HSE06 on r2SCAN+rVV10 geometries gives polar o-ZrO₂ with 12.5% of the cations replaced by Al, placed by filling adjacent cation planes normal to its b axis in turn, and 3.12% of the O sites vacant for compensation (mechanically free, Zr₂₈Al₄O₆₂ cell, lowest of the unconstrained pathways found for reversing the polarization of 32 formula units) (remark: not checked against measurements; the polar phase is strongly distorted) an energy barrier for polarization reversal of 88.7 meV per formula unit. r²SCAN gives AlN (wurtzite), Li content 8.33% and Ti content 16.7% of cation sites (zero pressure, single Al₃₆Ti₈Li₄N₄₈ SQS realization, uniform (no nucleation or domain walls) switching through the layered hexagonal structure) (remark: not checked against measurements) an energy barrier for polarization reversal of 99.0 meV per formula unit, an energy of the switched state relative to the initial state, with the dopant sites unchanged of -2.3 meV per formula unit and a c-axis spontaneous polarization, half the polarization change on switching of 128.7 μC cm⁻². r2SCAN+rVV10 gives cation-codoped polar orthorhombic HfO₂ containing Ba (6.25% of cation sites) and Ta (12.5% of cation sites) (stress-free cell, one SQS of composition Hf₂₆Ta₄Ba₂O₆₄, uniform +P to -P reversal, polar ↔ spacer layers) (remark: not checked against measurements) an energy barrier for polarization reversal of 53.2 meV per formula unit, an energy of the switched state relative to the initial state, with the dopant sites unchanged of -5.4 meV per formula unit and a c-axis spontaneous polarization, half the polarization change on switching of 49.1 μC cm⁻². r2SCAN+rVV10 gives cation-codoped polar orthorhombic HfO₂ containing Al (6.25% of cation sites) and W (3.12% of cation sites) (stress-free, single Hf₂₉Al₂WO₆₄ special quasirandom structure, collective polarization reversal through the Pbcm intermediate with oxygen crossing the cation planes) (remark: not checked against measurements) an energy barrier for polarization reversal of 165.9 meV per formula unit, an energy of the switched state relative to the initial state, with the dopant sites unchanged of 10.4 meV per formula unit and a c-axis spontaneous polarization, half the polarization change on switching of 77.0 μC cm⁻². r²SCAN gives ZrO₂:S in the polar Pca21 orthorhombic phase, 3.12% anion-site substitution (stress-free Zr₃₂O₆₂S₂ supercell, uniform polarization switching with interchange of the polar and nonpolar layers) (remark: not checked against measurements) an energy barrier for polarization reversal of 68.6 meV per formula unit, an energy of the switched state relative to the initial state, with the dopant sites unchanged of 32.6 meV per formula unit and a c-axis spontaneous polarization, half the polarization change on switching of 52.2 μC cm⁻². HSE06 on r2SCAN+rVV10 geometries gives the polar Pca2₁ phase of HfO₂ with 6.25 cat.% Pr and compensating vacancies on 1.56% of O sites (stress-free cell, one SQS of composition Hf₃₀Pr₂O₆₃, uniform +P to -P reversal, polar ↔ spacer layers) (remark: not checked against measurements; may be too low, as this method's own top may lie elsewhere; another path to the same state is lower) an energy barrier for polarization reversal of 47.1 meV per formula unit. r²SCAN predicts that cation-codoped polar orthorhombic HfO₂ containing Sc (6.25% of cation sites) and Mo (3.12% of cation sites) (σ = 0, Hf₂₉Sc₂MoO₆₄ SQS (one configuration), homogeneous P reversal through P4_2/nmc) (remark: not checked against measurements) has an energy barrier for polarization reversal of 66.9 meV per formula unit, an energy of the switched state relative to the initial state, with the dopant sites unchanged of -1.7 meV per formula unit and a c-axis spontaneous polarization, half the polarization change on switching of 51.6 μC cm⁻². GGA-PBEsol predicts that wurtzite-structure BeO with 25% of its cation sites occupied by Mg (zero pressure, single Be₃₆Mg₁₂O₄₈ SQS realization, uniform (no nucleation or domain walls) switching through the layered hexagonal structure) (remark: not checked against measurements) has an energy barrier for polarization reversal of 233.1 meV per formula unit and an energy of the switched state relative to the initial state, with the dopant sites unchanged of 6.7 meV per formula unit. r2SCAN+rVV10 gives AlN (wurtzite), Zn content 12.5% and W content 4.17% of cation sites (zero stress, one Al₄₀Zn₆W₂N₄₈ SQS supercell, best unconstrained minimum-energy path found for switching 48 f.u.) (remark: not checked against measurements) an energy barrier for polarization reversal of 85.5 meV per formula unit. LDA gives cation-codoped polar orthorhombic Hf₀.₅Zr₀.₅O₂ containing Y (6.25% of cation sites) and Ta (6.25% of cation sites) (Hf₁₄Zr₁₄Y₂Ta₂O₆₄ SQS (one configuration), (001) film strained biaxially by +2%, collective polarization reversal with role reversal of polar and spacer layers) (remark: not checked against measurements) an energy barrier for polarization reversal of 22.3 meV per formula unit, an energy of the switched state relative to the initial state, with the dopant sites unchanged of -2.4 meV per formula unit and a c-axis spontaneous polarization, half the polarization change on switching of 49.8 μC cm⁻². HSE06 on r2SCAN+rVV10 geometries gives lanthanum-doped wurtzite ZnO (8.33% of the cation sites) with 4.17% compensating cation vacancies (zero pressure, single Zn₄₂La₄O₄₈ SQS realization, uniform (no nucleation or domain walls) switching through the layered hexagonal structure) (remark: not checked against measurements) an energy barrier for polarization reversal of 131.9 meV per formula unit. r²SCAN predicts that AlN (wurtzite), Mg content 16.7% and Si content 16.7% of cation sites (ε = -1% (biaxial), (0001) film, Al₃₂Mg₈Si₈N₄₈ SQS supercell, collective wurtzite-to-wurtzite inversion via the layered-hexagonal geometry) (remark: not checked against measurements) has an energy barrier for polarization reversal of 507.4 meV per formula unit, an energy of the switched state relative to the initial state, with the dopant sites unchanged of 1.0 meV per formula unit and a c-axis spontaneous polarization, half the polarization change on switching of 138.9 μC cm⁻².